Compound  Symmetry  Method  Result
LiAgBr2  Pmc21  r2SCAN, static, by perturbation theory  static powder SHG coefficient 0.71 pm/V; static-limit second-order nonlinear coefficient d for identical polarisations at the optimum orientation 1.46 pm/V
triclinic Si₂B₃O₄N₃  P1  r2SCAN, static, by perturbation theory  static powder SHG coefficient 2.97 pm/V; static-limit second-order nonlinear coefficient d for identical polarisations at the optimum orientation 5.61 pm/V
orthorhombic RbTiO₂(OH)  Ama2  r2SCAN, static, by perturbation theory  static powder SHG coefficient 1.51 pm/V; static-limit second-order nonlinear coefficient d for identical polarisations at the optimum orientation 3.18 pm/V
Pb2ZnWO6  R3m  r2SCAN, static, by perturbation theory  static powder SHG coefficient 6.72 pm/V; static-limit second-order nonlinear coefficient d for identical polarisations at the optimum orientation 9.42 pm/V
monoclinic BaGaH₅  P2₁  r2SCAN, static, by perturbation theory  static powder SHG coefficient 6.70 pm/V; static-limit second-order nonlinear coefficient d for identical polarisations at the optimum orientation 11.30 pm/V
triclinic VWO₅(OH)  P1  r2SCAN, static, by perturbation theory  static powder SHG coefficient 31.28 pm/V; static-limit second-order nonlinear coefficient d for identical polarisations at the optimum orientation 51.74 pm/V
monoclinic Rb₂MgTiO₄  Cc  r2SCAN, static, by perturbation theory  static powder SHG coefficient 2.73 pm/V; largest zero-frequency second-harmonic coefficient d for co-polarized fields 4.09 pm/V
trigonal LiAl(SeO₃)₂  P3  r2SCAN, static, by perturbation theory  static powder SHG coefficient 1.34 pm/V; static-limit second-order nonlinear coefficient d for identical polarisations at the optimum orientation 1.75 pm/V
Rb2ZnTiO4  Cc  r2SCAN, static, by perturbation theory  static powder SHG coefficient 3.84 pm/V; largest zero-frequency second-harmonic coefficient d for co-polarized fields 5.76 pm/V
tetragonal potassium orthovanadate  I4̄2m  r2SCAN, static, by perturbation theory  static powder SHG coefficient 1.56 pm/V; largest zero-frequency second-harmonic coefficient d for co-polarized fields 2.14 pm/V
triclinic NaAu(IO₃)₄  P1  r2SCAN, static, by perturbation theory  static powder SHG coefficient 8.10 pm/V; static-limit second-order nonlinear coefficient d for identical polarisations at the optimum orientation 16.00 pm/V
triclinic BiBeHBO₄(OH)  P1  r2SCAN, static, by perturbation theory  static powder SHG coefficient 3.36 pm/V; largest zero-frequency second-harmonic coefficient d for co-polarized fields 5.37 pm/V
orthorhombic Sr₂SnSeS₃  Ama2  r2SCAN, static, by perturbation theory  static powder SHG coefficient 12.05 pm/V; static-limit second-order nonlinear coefficient d for identical polarisations at the optimum orientation 19.18 pm/V
triclinic RbAu(IO₃)₄  P1  r2SCAN, static, by perturbation theory  static powder SHG coefficient 10.40 pm/V; static-limit second-order nonlinear coefficient d for identical polarisations at the optimum orientation 19.69 pm/V
NaSb3O4I2  P1  r2SCAN, static, by perturbation theory  static powder SHG coefficient 10.94 pm/V; static-limit second-order nonlinear coefficient d for identical polarisations at the optimum orientation 16.70 pm/V
tetragonal TiH₄As₂O₉  I4  r2SCAN, static, by perturbation theory  static powder SHG coefficient 4.83 pm/V; static-limit second-order nonlinear coefficient d for identical polarisations at the optimum orientation 7.45 pm/V
rhombohedral perovskite BiAlO₃  -  r2SCAN, static, by perturbation theory  static powder SHG coefficient 9.97 pm/V; static-limit second-order nonlinear coefficient d for identical polarisations at the optimum orientation 14.09 pm/V
orthorhombic potassium tetrabromoindate  Ama2  r2SCAN, static, by perturbation theory  static powder SHG coefficient 3.45 pm/V; static-limit second-order nonlinear coefficient d for identical polarisations at the optimum orientation 4.78 pm/V
rhombohedral Pb₃Sn(CO₃)₄  R3m  r2SCAN, static, by perturbation theory  static powder SHG coefficient 5.79 pm/V; static-limit second-order nonlinear coefficient d for identical polarisations at the optimum orientation 8.76 pm/V
rhombohedral rubidium silanide  R3m  r2SCAN, static, by perturbation theory  static powder SHG coefficient 2.80 pm/V; static-limit second-order nonlinear coefficient d for identical polarisations at the optimum orientation 3.57 pm/V
trigonal RbZnSb₃O₆  P3  r2SCAN, static, by perturbation theory  static powder SHG coefficient 7.20 pm/V; static-limit second-order nonlinear coefficient d for identical polarisations at the optimum orientation 10.83 pm/V